At the a mean-field microkinetic model on rev-vdW-DF2 (worse than guessing on published processes) level, the Ir(CH2CHCHCH2)Cp/CH3CH2OH thermal ALD process for Ir on Ir(111) (doses: 10 Pa for 2 s then 100 Pa for 10 s, with 5 s purges) (remark: this model missed its lab check; the model has no sink for the precursor's carbon, so any that stays limits growth; no growth of Ir, with solid C favoured; that may be false, as this functional puts deposition too far uphill) shows a net areal density of Ir atoms added per cycle at 200 °C of 0.00 atoms/nm², a net areal density of Ir atoms added per cycle at 300 °C of 0.00 atoms/nm² and a net areal density of Ir atoms added per cycle at 400 °C of 0.00 atoms/nm².